First-principles data

Calculations on the In_Ge–V_Ge center in diamond-cubic germanium (at the measured lattice, charge 0, spin 1/2, about C2h symmetry, nucleus: Ge with 3 Ge at 2.45 to 2.49 Å and 1 In at 2.90 Å, 3.8 Å from the atom with the most spin, mean of 4 alike) with DD-PBE0 on HSE06 geometries (remark: probably depends on the cell's size; sensitive to the k-mesh; rough, as it's sensitive to the k-mesh; the isotropic part lacks core polarization) yield a ⁷³Ge Fermi contact hyperfine interaction of -3.77 MHz and a ⁷³Ge dipolar hyperfine constant T (A∥ = a_iso + 2T) of -0.85 MHz.